DFT results

aqueous conversion of [Zn(NH3)(OH)(H2O)3]⁺ (trigonal bipyramidal, singlet) to [Zn(NH3)(OH)(H2O)2]⁺ (tetrahedral, singlet), balanced with H2O(l) by PBE0-D3(BJ)/SMD//B3LYP-D4 with no outer waters (remark: not checked against measurements) → standard Gibbs energy change at 25 °C -4.6 kJ/mol
α-cristobalite SiO₂ (101) with silanol number αOH = 4.9 nm⁻² (single silanols), C atom (in C3H8ClOSi; bonded to 3 H and C) of the adsorbed product of the step O-Si(nPr)Cl2* + H2O → O-Si(nPr)Cl(OH)* + HCl (earlier: Si(nPr)Cl3 binds at O-H and loses Cl as HCl), at a coverage of 0.61/nm² by HSE06 ΔSCF on r2SCAN+rVV10 geometries (remark: its lab check passed, but had no case like this; the product may have lower forms) → core-level C 1s binding energy (from the vacuum level of the adsorbate-free surface, calibrated to one measured line) 289.96 eV
Al(EtCp)I adsorbed on Al/Ni-terminated NiAl(110) by rev-vdW-DF2 (remark: some starts fell apart, so it may be short-lived) → net Bader charge on the adsorbate 0.28 e, work function change on adsorption (one adsorbate per 0.94 nm²) -0.43 eV, highest harmonic wavenumber of the adsorbate 3127 cm-1
Ru(cymene)(chd) adsorbed on Ru(0001) precovered with 0.6 cymene per nm², 1.59 nm² cell, chd: 1,3-cyclohexadiene, cymene: p-cymene by rev-vdW-DF2 → shortest bond from adsorbate C to surface Ru 2.25 Å, shortest bond from adsorbate H to surface Ru 1.95 Å, longest Ru-C bond length within the adsorbate 2.33 Å, longest C-C bond length within the adsorbate 1.54 Å, C-H bond length within the adsorbate 1.15 Å
sinoite (Si₂N₂O), P replacing Si, net charge -1 e by r2SCAN (remark: such values missed their lab check) → initial-state O 1s binding-energy shift from the perfect crystal (one atom 1.5 Å from the defect's centre) -0.23 eV, initial-state N 1s binding-energy shift from the perfect crystal (mean over 2 atoms 1.6 Å from the defect's centre) -0.43 eV, initial-state N 1s binding-energy shift from the perfect crystal (one atom 2.4 Å from the defect's centre) -3.27 eV, initial-state Si 2p binding-energy shift from the perfect crystal (mean over 2 atoms 2.8 Å from the defect's centre) -0.50 eV, initial-state Si 2p binding-energy shift from the perfect crystal (mean over 2 atoms 3.0 Å from the defect's centre, the lower in value of 2 sorts there) -0.52 eV, initial-state Si 2p binding-energy shift from the perfect crystal (one atom 3.0 Å from the defect's centre, the higher in value of 2 sorts there) -0.43 eV
the gas-phase reaction Al(CH3)3 + Si(OH)3(Si(OH)3) → Al(Si(OH)3)(CH3)2 + Si(OH)3(CH3), second reactant: a molecular model of an oxygen vacancy, which is an Si-Si bond; surface modeled: silica by r2SCAN-D4//ωB97X-D3(BJ) (remark: not checked against measurements; another of the model's groups binds in the highest saddle, which may lie too low) → transition-state enthalpy at 298 K (relative to the separated reactants, singlet path, step 2 of 2) 50.3 kJ/mol
diamond cubic Si, C-vacancy complex, net spin moment: 1 μB for charge -1, 0 μB for charge -2 by r2SCAN (remark: the spin is unsure; one charge would lose its carrier to a band; such values missed their lab check) → emission width at 0 K (hole capture at charge -2) 0.04 eV
a-InGaZnO (In:Ga:Zn = 2:1:1), O atom (bonded to 2 In, 1 Ga and 1 Zn at 1.87 to 2.63 Å), pristine structure from quench run 4 by HSE06 on r2SCAN geometries (remark: such values missed their lab check; a learned potential made the glass; the sign means little, as η is near 1) → quadrupole coupling C_Q of ¹⁷O 3.96 MHz
polar Pca2_1 HfO₂(001) slab between two IrAl(110) electrodes held at the same potential, 8 cation layers, mismatch taken up by straining the CsCl-type IrAl, abrupt interfaces, no domain walls, P = 0 taken at cubic fluorite by RPBE on r2SCAN+rVV10 geometries (remark: not checked against measurements; sensitive to the k-mesh) → out-of-plane electric field in the film (negative if it opposes the polarization) 0.1 MV/cm
the gas-phase reaction Rh(thd)(C2H4)2 + H2 → RhH(C2H4)2 + Hthd, thd: 2,2,6,6-tetramethyl-3,5-heptanedionato by PBE0-D3(BJ) (remark: not checked against measurements) → reaction enthalpy at 298 K 116.2 kJ/mol, reaction entropy at 298 K and 1 bar 94 J/(mol K)
InGaZnO4 (R3m) with Sb on 6.25% of the Zn sites (7.7×10²⁰ cm⁻³), crystal with Ga and Zn in separate layers, periodic array of neutral dopants, at the undoped r2SCAN lattice, site symmetry m, no spin-orbit coupling by LAK on r2SCAN geometries (remark: not checked against measurements; one dopant per cell can't show mixed charge states) → number of free electrons per dopant 1
a free-standing (011) film of 8 cation layers cut from polar orthorhombic (Pca21) Hf0.5Zr0.5O2, polar axis c, Hf and Zr in alternate planes, with 4 H2O taken up on each face and 1 × (H⁺ taken off on the positive face and H⁺ added on the negative face) per 37 Å² cell by one-shot HSE06 on r2SCAN+rVV10 orbitals and geometries (remark: not checked against measurements; some molecules are loosely bound and turn easily; sensitive to the arrangement of H; the k-mesh can miss a band edge) → ionisation energy (polarization's positive face) 7.78 eV, ionisation energy (polarization's negative face) 6.52 eV, electron affinity (polarization's positive face) 2.02 eV, electron affinity (polarization's negative face) 0.75 eV, calculated band gap (counting any surface states) 5.77 eV
orthorhombic antipolar Hf₀.₅Zr₀.₅O₂ (space group No. 61, Pbca) containing silicon on 6.25% of its cation sites, polar-phase (111) in-plane lattice, ε∥ = -1%, this phase in its lowest-energy epitaxial orientation, single quasirandom Hf₁₅Zr₁₅Si₂O₆₄ supercell by PBEsol (remark: not checked against measurements) → shortest edge of the pseudocubic cell 4.987 Å, middle edge of the pseudocubic cell 5.030 Å, longest edge of the pseudocubic cell 5.198 Å
As in place of N at the 180° domain wall on (21-30) in wurtzite AlN, an IDB* with a kink every 2½ cells, whose step moves those kinks, charge 0, one defect per 82 Å² of wall by r2SCAN+rVV10 → shortest bond of As (at its best place at the wall) 2.23 Å, Bader charge of As (at its best place at the wall) -2.31 e, shortest bond of As (in its preferred domain) 2.23 Å, Bader charge of As (in its preferred domain) -2.31 e
hexagonal GaN, Li replacing Ga, charge +1, spin 3/2, about Cs symmetry, nucleus: Li with 4 N at 1.95 to 2.20 Å, part of the defect, 2.13 Å from the atom with the most spin by DD-PBE0 on HSE06 geometries (remark: a lower, rearranged state exists; the ground state is unsure) → isotropic ⁷Li hyperfine coupling a -6.04 MHz, axial ⁷Li hyperfine coupling b (A∥ = a + 2b) -0.55 MHz, quadrupole coupling eQVzz/h of ⁷Li 0.18 MHz, net spin on the atom (in its Voronoi cell) 0.098 electrons
neutral Ne atom interacting with a neutral Cr atom in vacuum, lowest electronic state found, relative to the separated-atom limit by scalar-relativistic LDA (remark: not checked against measurements) → interaction energy (0.4 Å apart) 1007.3 eV, interaction energy (0.45 Å apart) 707.8 eV, interaction energy (0.5 Å apart) 505.5 eV, interaction energy (0.6 Å apart) 274.1 eV, interaction energy (0.7 Å apart) 161.9 eV, interaction energy (0.8 Å apart) 103.1 eV
adsorbed B₂H₆ on amorphous Al₂O₃ at an OH coverage of 7.2 groups per nm², molecularly adsorbed at 0.90 per nm² by rev-vdW-DF2//r2SCAN+rVV10 (remark: not checked against measurements; one small patch, and a learned potential made the glass; the surface is metastable, as it has a lower form; at best metastable, as a reacted form is lower in r2SCAN+rVV10) → adsorption energy (negative if bound) -0.45 eV
InGaZnO₄ (P2/m, monoclinic), N replacing O complexed with N replacing O, Ga and Zn ordered in rows, charge +3, spin 1/2, on the O site with 2 Ga and 2 Zn at a mean 1.99 Å and the O site with 1 Ga and 3 In at a mean 2.15 Å, about Cs symmetry, nucleus: N with 1 N at 1.18 Å and 1 In at 2.35 Å, part of the defect and with the most spin by r2SCAN on HSE06 geometries (remark: in a test radical the isotropic part was over 25% off the all-electron value) → isotropic ¹⁴N hyperfine coupling a 21.2 MHz, axial ¹⁴N hyperfine coupling b (A∥ = a + 2b) 27.1 MHz
SiF₄/MoSi₂(110) (tetragonal phase, Mo/Si-terminated) by RPBE//rev-vdW-DF2 (remark: the same calculation in rev-vdW-DF2 missed its lab check) → adsorption energy (negative if bound) 0.14 eV, formation energy (against HF(g), SiH4(g) and H2(g)) -4.49 eV
the reaction Al(C2H5)2* + TaBr5* → Al(C2H5)2Br* + TaBr4* on Al-terminated Al3Ta(110) by harmonic transition-state theory on rev-vdW-DF2 (remark: this method missed its lab check on barriers; a lower minimum lies just before the saddle) → log10 of the forward rate constant in s⁻¹ (200 °C, per site at unit coverages) 12.4, log10 of the forward rate constant in s⁻¹ (300 °C, per site at unit coverages) 12.2, log10 of the forward rate constant in s⁻¹ (400 °C, per site at unit coverages) 12.0
bixbyite In₂O₃, N interstitial, charge +3, C2 symmetry, local vibrational mode: the 2nd highest of 3, an asymmetric O-N-O stretch by r2SCAN (remark: its lab check passed, but had no case like this) → harmonic wavenumber 1218 cm-1, harmonic wavenumber (¹⁵N in place of ¹⁴N at the defect's N) 1193 cm-1
Cl at the Σ13 (431)[-111] STGB in fcc Cu, 1 solute atom per 0.98 nm² by RPBE (remark: only its sign in r2SCAN was checked against measurements) → Rice-Wang change in the work of separation per solute atom (negative if embrittling) (solute at its most stable site on either fracture surface) -2.73 eV
wurtzite GaN with Mg on 16.7% of the cation sites and Si on 16.7% of the cation sites, stress-free, one quasi-random Ga32Mg8Si8N48 cell by LDA (remark: the same calculation in r2SCAN+rVV10 missed its lab check) → optical permittivity perpendicular to c 5.31, optical permittivity along c 5.49
wurtzite AlN with Y on 4.17% of the cation sites, stress-free, one quasi-random Al46Y2N48 cell, uniform polarization reversal through the layered hexagonal structure by r2SCAN+rVV10 (remark: this method missed its lab check; real films switch at far lower fields) → intrinsic coercive field from the path's steepest slope (forward) 30.4 MV/cm, intrinsic coercive field from the path's steepest slope (backward) 30.4 MV/cm